Computed values

| Crystal | Space group | Case | Theory | Result |
|---|---|---|---|---|
| MnRh₂Ga | Fm3̄m | uniaxial strain ε = +0.75% along [001] | MACE-MPA-0 (machine-learned potential) | strain energy per atom 0.324 meV atom⁻¹; uniaxial stress (tension positive) 0.974 GPa |
| RbReCl₆ | R3̄ | +1% (101̄0) biaxial strain | r2SCAN meta-GGA | D(E) averaged from about 0.2 eV below to about 0.2 eV above E_F 0.532 states/eV per atom; spin polarization P close to the Fermi level 100 %; maximum local spin moment 1.414 Bohr magnetons; strain energy per atom 0.409 meV atom⁻¹; mean in-plane stress (negative in compression) 0.231 GPa |